PET-OMat-S (machine-learned potential) predicts that Fe2CoMn3Ni2 (space group R3m, no. 160) has a bulk modulus of 75 GPa.

DFT (PBEsol) predicts that Ti2VAu (space group P4_2/mmc, no. 131) has a bulk modulus of 171 GPa.